crystal; case; theory; remark; reaction energy E_rxn, non-interacting separate adsorbates [eV]
the reaction SiN(CH3)2* → N(CH3)2* + Si* on Ru/Si-terminated CsCl-type RuSi(110) precovered with 14.4 Si per nm²; 0.97 nm² cell; r2SCAN+rVV10//rev-vdW-DF2; "not checked against measurements; the surface itself rearranges; an adsorbed state may be short-lived"; 0.19